DFT results

Formula, Symmetry, Case, Functional, Remark, Vacuum work function [eV], experimental value
BaGeAs, -, "film, in (11-20) orientation,, approximately 9 Å thick", DFT-PBEsol, -, 3.2, -
LaRhGe, P63/mmc, "(11-20)-oriented surface, slab thickness = 6.4 Å", DFT-PBEsol, -, 3.6, -
Zr2TiRh3, Immm, "(001)-oriented surface, slab thickness = 21.9 Å", SG4, -, 3.8, -
Cr2Mn, P-3m1, "(0001)-oriented surface, slab thickness = 12.2 Å", r²SCAN+rVV10, doubtful, 4.2, -
Co4Ni, I4/m, "(110)-oriented surface, slab thickness = 7.7 Å", DFT-PBEsol, -, 4.4, -
IrRhCoCu, P3m1, "(11-20)-oriented surface, slab thickness = 5.3 Å", hybrid DFT (HSE06), doubtful, 4.6, -
Cu2GeS2Te, Imm2, "(100)-oriented surface, slab thickness = 5.9 Å", DFT-PBEsol, -, 5.2, -
tetratantalum hafnium pentacarbide, I4/m, "(001)-oriented surface, slab thickness = 6.7 Å", DFT (r2SCAN), -, 3.2, -
Ti8Nb, I4/mmm, "(001)-oriented surface, slab thickness = 8.0 Å", DFT-PBEsol, -, 4.2, -
Ta4Pt5Zn, P4/mmm, "(101)-oriented surface, slab thickness = 5.6 Å", DFT-PBEsol, -, 4.6, -
Fe6Co5Ni, P-3m1, "(10-10) surface, 10.3 Å film", DFT (r2SCAN), -, 4.2, -
Nb3B2, P4/mbm, "(101)-oriented surface, slab thickness = 8.7 Å", DFT-PBEsol, -, 3.8, Nb3B2 (P4/mbm): work function = 3.35 eV (extrapolated to 0 K from linear high-temperature dependence)
Ti4RuAg, P4/mmm, "(110) surface, 8.5 Å film", DFT (r2SCAN), -, 4.1, -
ditungsten boride, I4/mcm, "(101)-oriented surface, slab thickness = 7.2 Å", AM05, -, 4.0, -
Ru2NiCu5, P3m1, "(11-20) surface, 6.4 Å film", HISS, -, 4.5, -
Hf6PtSe2, P-62m, "(10-10)-oriented surface, slab thickness = 12.8 Å", HISS, -, 3.9, -
Ca2Pd6Ga, C2/m, "(001)-oriented surface, slab thickness = 11.7 Å", DFT (r2SCAN), -, 4.8, -
ZrNi2Si2, P4/nmm, "(100)-oriented surface, slab thickness = 3.8 Å", r²SCAN+rVV10, -, 4.5, -
AgZn4, Immm, "(110) surface, 9.2 Å film", DFT (r2SCAN), -, 4.5, -
ZrNi2Ga, -, "film, in (110) orientation,, ~8 Å thick, outermost Ga replaced by In", hybrid DFT (HSE06), -, 3.9, -
Rh8Co, I4/mmm, "(100) surface, 8.0 Å film", DFT-PBEsol, not the ground state, 4.6, -
FeCo7, P-6m2, "(11-20)-oriented surface, slab thickness = 4.9 Å", HISS, -, 4.3, -
Ca2PdAu, -, "film, in (110) orientation,, approximately 10 Å thick", DFT-PBEsol, -, 2.8, -
BaInSb, Pnma, "(001)-oriented surface, slab thickness = 9.9 Å", WC, -, 3.6, -
Rh5Zn4Si, P4/mmm, "(101)-oriented surface, slab thickness = 11.6 Å", hybrid DFT (HSE06), -, 4.0, -
CaPtAs, P-6m2, "(11-20)-oriented surface, slab thickness = 6.3 Å", DFT (LDA), -, 3.9, -
Ta4VMn5, P4/mmm, "(101)-oriented surface, slab thickness = 11.7 Å", r²SCAN+rVV10, -, 4.0, -
SrMgAg2Zn2, P-3m1, "(10-10)-oriented surface, slab thickness = 11.7 Å", DFT (r2SCAN), -, 3.9, -
La2RhAs2, P63/mmc, "(11-20)-oriented surface, slab thickness = 8.5 Å", r²SCAN+SOC, -, 3.6, -
Hf2NbGa, P4/mmm, "(110)-oriented surface, slab thickness = 12.1 Å", DFT (r2SCAN), -, 4.4, -
W2RuIr4Cu, P3m1, "(11-20)-oriented surface, slab thickness = 6.8 Å", DFT (r2SCAN), -, 4.6, -
TiIrCoSi, F-43m, "(110)-oriented surface, slab thickness = 4.2 Å", r²SCAN+SOC, not the ground state, 4.3, -